Simulation summary

Calculations on Si$_3$Ge:Bi (P-4m2, [Bi] = 1.9×10²⁰ cm⁻³, 0.521% of Si sites) (ordered alloy, charge-neutral dopants repeated periodically, Si_2Ge_2-coordinated site, cell at the pristine-host r2SCAN lattice, site symmetry mm2 (C2v), spin-orbit omitted) with TASK on r²SCAN geometries (remark: not checked against measurements; another form is close in energy, and other methods may prefer it) yield a Fermi velocity relative to that of the undoped band, corrected for supercell zone folding of 0.94, a Fermi-surface spectral weight of the unfolded band of 90 %, a projection of the band onto Bi atoms at the Fermi surface of 3.0 % and a host band weight on the substitution site before doping (at the Fermi surface) of 0.4 %.
Calculations on P on Si's site next to Ti on Hf's site in HfSiO4 (I41/amd) (charge -3, spin 1, about C1 symmetry, nucleus: Si with 4 O at 1.65 to 1.74 Å and 1 P at 2.33 Å, 3.53 Å from the atom with the most spin) with PBEsol on HSE06 geometries (remark: the isotropic part lacks core polarization) yield a ²⁹Si isotropic hf coupling (A$_{xx}$ + A$_{yy}$ + A$_{zz}$)/3 of -7.68 MHz and an anisotropic HF interaction constant b for ²⁹Si (defined by A∥ = a + 2b) of -0.27 MHz.
Calculations on Ca-Ti co-doped h-BN-like GaN (8.33% Ca, 8.33% Ti of cation sites), constrained to be planar (epitaxially strained to the (0001) plane of the wurtzite phase at +2% biaxial strain, single Ga$_{40}$Ca$_4$Ti$_4$N$_{48}$ SQS) with r²SCAN+rVV10 yield a Q$_{Bader}$(Ga), mean of 1.69 e, a Q$_{Bader}$(Ca), mean of 1.41 e, a Q$_{Bader}$(Ti), mean of 2.06 e and a Q$_{Bader}$(N), mean of -1.69 e.
With RPBE//rev-vdW-DF2, we obtain for the reaction AlH3(N(CH3)3)* → AlH3* + N(CH3)3* on Al-terminated γ-TiAl(110) precovered with 6.6 I per nm² (1.37 nm² cell) (remark: the surface itself rearranges; the layer rearranges into a higher form than its reference, and a lower one may exist; may include a further rebuilding of the surface; any barrier to entering the layer is left out; no saddle, and the path may rise further) an E$_{max}$ of the proposed path vs. gas-phase reactant of 1.03 eV.
Calculations on the ligand transfer F* + HBr → Br* + HF, which hands Br to a top Si atom (originally bonded to 3 N and 1 F) on β-Si$_3$N$_4$(0001) surface terminated with 6.0 F and 6.0 NH per nm² (surface area of 1.50 nm² per cell) with r²SCAN+rVV10 (remark: not checked against measurements) yield a reactant adsorption energy before reaction (negative means binding) of -0.25 eV, a net reaction energy including product desorption, relative to the separated reactants of 0.73 eV, an energy of the adsorbed product state with respect to the separated reactants of 0.45 eV and a product desorption energy of 0.29 eV.
With HSE06 on r²SCAN geometries, we obtain for a Ga atom (bonded to 5 O; 3.58 Å from the defect) at an O vacancy holding one H (charge +1; as H on metal; the missing O was bonded to 4 Ga; nearest metals Ga at 1.9 Å, Ga at 2.2 Å, Ga at 2.3 Å, Ga at 2.5 Å and Ga at 3.3 Å) in amorphous In-Ga oxide (In:Ga = 1:5) (remark: such values missed their lab check; a learned potential made the glass) a ⁷¹Ga NMR quadrupolar coupling parameter C_Q of -25.6 MHz.
With r²SCAN, we obtain for an O atom (bonded to 3 In; 2.91 Å from the defect) at interstitial H (charge +1; as a hydroxyl; nearest metals In at 2.6 Å, In at 2.7 Å, In at 2.7 Å, In at 2.9 Å and In at 2.9 Å) in amorphous form of In$_2$O$_3$ (remark: such values missed their lab check; a learned potential made the glass) a C_Q(¹⁷O) of 2.63 MHz and an EFG tensor asymmetry of 0.49.
Calculations on the reaction HI* → H* + I* on Mo(321) precovered with 6.3 I per nm² (1.11 nm² cell) with harmonic transition-state theory on r²SCAN+rVV10//rev-vdW-DF2 (remark: the same calculation in rev-vdW-DF2 missed its lab check on clean surfaces' barriers; any barrier to entering the layer is left out) yield a log10 γ (reaction probability per gas-phase collision with the surface, no blocking by the layer, 300 °C) of 0.0.
With r²SCAN, we obtain for a Zn atom (with a share of the trapped electrons; neighbours O at 1.97, 2.04 and 2.36 Å; nearest metal Zn at 2.51 Å; 1.59 Å from the defect) at an O vacancy with one H 2.2 Å away (charge -1; as H on metal; the missing O was bonded to 1 In and 3 Zn; the metals nearest to the vacant site are Zn at 1.6 Å, In at 1.9 Å, Zn at 2.1 Å, Zn at 2.2 Å and Zn at 3.2 Å) in amorphous indium zinc oxide with an atomic In:Zn ratio of 1:3 (remark: not checked against measurements; a learned potential made the glass; the structure isn't a minimum in HSE06; it may ionize in a larger cell; metals trap two of the electrons, and in HSE06 such forms are almost never as stable as charge +1; without the cell's charged background, about 0.2 eV higher per unit of positive charge; with the core hole its sign may differ) a Zn 1s binding energy shift in the initial-state approximation, relative to the Zn mean in the pristine film of 1.15 eV and an initial-state Zn 1s core-level binding energy shift relative to the same atom in the defect-free structure of 0.27 eV.
Calculations on a metal-ferroelectric-metal stack of (111)-oriented Pca2_1 Hf$_{0.5}$Zr$_{0.5}$O$_2$ and Ir(111) electrodes at zero bias (6 cation planes thick, ordered alloy, fcc Ir strained to fit the film, abrupt single-domain model, polarization counted from cubic fluorite, polarized from bottom to top, with one O vacancy just above cation plane 1 from the bottom (by its place in the cubic fluorite), on a site that is threefold in the bulk, one per 45 Å², neutral cell) with PBEsol on r²SCAN+rVV10 geometries (remark: not checked against measurements; includes a local reversal of the film's polarization) yield a formation energy of a vacancy with respect to O$_2$ at 0 K, without correction of 4.11 eV.
With PBEsol, we obtain for the band of the antisymmetric deformation of CH3 bonded to N (mixed with the umbrella of CH3 bonded to N; 12 modes per cell) at the reacting site after the step La-O-H* + Hf(NMe2)4 → La-O-Hf(NMe2)3* + HNMe2 (earlier: LaCp3 binds at O-H and loses Cp as CpH, then H2O replaces the grafted group's Cp with OH, releasing CpH (twice)) on α-cristobalite SiO$_2$(101) surface with 4.9 single silanol groups per nm² (in-plane cell area of 1.6 nm²) (remark: not checked against measurements; another conformer than in r2SCAN+rVV10; other bonds also changed, which the equation doesn't show; the product may have lower forms; rough, from few k-points) an integrated IR absorption intensity per cell, summed over both in-plane polarisations of 62 km/mol.
With rev-vdW-DF2, we obtain for CH$_3$ adsorbed on (112)-oriented, Si-terminated tetragonal MoSi$_2$ after prior adsorption of 8.1 Cl atoms/nm² (in-plane cell area 1.24 nm²) (remark: the surface itself rearranges; the layer rearranges into a higher form than its reference, and a lower one may exist; the layer has a lower arrangement that the search missed; may include a further rebuilding of the surface) a net Bader charge of the adsorbate of -0.57 e, a work function shift upon adsorption of -0.01 eV and an upper end of the adsorbate's harmonic vibrational spectrum of 3048 cm-1.